Computed values

| formula | symmetry | case | functional | remark | result |
|---|---|---|---|---|---|
| In3NAsSb | P3m1 | +1% strain applied along the [1-100] axis | DFT-PBEsol | doubtful | λ 0.414; mean free path of electrons at 300 K 5.787 nm |
| LuGeNO2 | Imma | - | DFT-PBEsol | - | hole effective mass (harmonic mean over directions) 0.683 m_0 |